Computed values

When the (010) Zr2TaC2 surface [No. 15] is calculated with r2SCAN meta-GGA, the surface energy is 2.6 J/m². When the (01-12) Sc2Ti4O9 surface [No. 165] (slab: large) is calculated with RPBE, the adsorption energy of CO by RPBE is -0.863 eV. We ran r2SCAN meta-GGA on the (10-11) Ca2Pd3Ge surface [No. 166] and found that its work function is 2.8 eV. When Ba24RhMo7O48 [No. 2] is calculated with r2SCAN meta-GGA, the shear modulus is 39 GPa and the Young's modulus is 102 GPa.